compound, space group, case, measured, method, remark, electron band mass [mₑ]
rhombohedral ordered In0.4Al0.6P, "R3m, No. 160", biaxially strained by -1.5% in the (10-10) plane, -, r2SCAN, -, 0.36
trigonal SrInAlF6, "P312, No. 149", -, -, rMS-RPBEl, -, 1.05
CH4N2Se, Pmc21, -, -, EV93, -, 2.60
trigonal LaHfPO6, "P312, No. 149", -, -, r2SCAN, -, 0.66
tetragonal CsBe4P3, "P4/mmm, No. 123", -, -, mBEEF, -, 0.28
ScCsSe2, R-3m, -, -, r2SCAN, -, 0.57
monoclinic Al2Ti2O7, "C2/c, No. 15", under 6 GPa pressure, -, TPSS, -, 2.27
alpha-AgGaO2, "R-3m, No. 166", -, -, MVS, -, 0.37
triclinic C3H6N8, "P-1, No. 2", under 1.5 GPa pressure, -, LDA, doubtful, 4.26
monoclinic C7H3AtN4, "P2_1, No. 4", under 1.5 GPa pressure, -, HSE06+D3(BJ), doubtful, 5.53
rhombohedral PbHg2ZnTe4, "R3m, No. 160", -, -, r2SCAN, -, 0.11
triclinic SrCaSnGeSe4, "P-1, No. 2", -, -, r2SCAN, -, 0.45
C14H16Cl2N2O6, P-1, at 8 GPa, -, LDA, -, 3.67
rhombohedral MgSnSi2O6, "R-3, No. 148", "R3-type order, 75% pairs of dissimilar atoms", -, r2SCAN+rVV10, -, 1.14
alpha-SrSiO3, C2/c, -1.5% biaxial strain in the (010) plane, -, PBEsol, -, 0.46
trigonal MgGeF6, "P-31c, No. 163", -, -, SCAN, -, 0.62
trigonal SiBi4Se7, "P-3m1, No. 164", -, -, LDA, doubtful: the gap is so narrow that the bands may be inverted, 0.15
cubic Cs2KGaF6, "Fm-3m, No. 225", +3% axial strain along [001] at fixed cross-section, -, PBEsol, -, 0.48
rhombohedral Cd2Sc3AlO8, "R-3m, No. 166", at the lattice parameters of Zn2Sc3AlO8, -, PBEsol, -, 0.37
trigonal Sr3Y2MoO9, "P-3m1, No. 164", -, -, r2SCAN-L, -, 0.88
rhombohedral In6AlSb7, "R3, No. 146", -, -, r2SCAN, -, 0.02
tetragonal MnLi2SiTe4, "I-42m, No. 121", at the lattice parameters of MgLi2SiTe4, -, PBEsol, -, 1.01
CClN, I4mm, -, -, TASK, -, 1.44
rhombohedral CuTeAsSe, "R3m, No. 160", -, -, mBEEF, -, 0.37
hcp Ar, P63/mmc, -, "Ar (solid, Fm-3m): electron mass = 0.45 m_e (from Wannier series of CH3I impurity, impurity exciton spectra)", LDA, -, 0.49
Cs2CuBrCl6, I4/mmm, +4.5% shear strain between [001] and [100], -, r2SCAN, -, 0.42
trigonal Ga3AlSe2S2, "P3m1, No. 156", uniaxial strain ε = -1.2% along [1-100], -, r2SCAN+D3(BJ), -, 0.49
cubic Na3TeF, "Pm-3m, No. 221", -, -, PBEsol, -, 0.23
monoclinic C6H2Cl2O4, "P2_1/c, No. 14", biaxially strained by -2% in the (001) plane, -, rVV10, -, 2.69
rhombohedral Ac2SeH4, "R-3m, No. 166", -, -, TM, -, 0.51
trigonal Al6Se5S, "P3m1, No. 156", biaxially strained by -1.5% in the (0001) plane, -, LDA, -, 0.51
orthorhombic CaPb2Te3, "Immm, No. 71", -, -, GLLB-SC, -, 0.19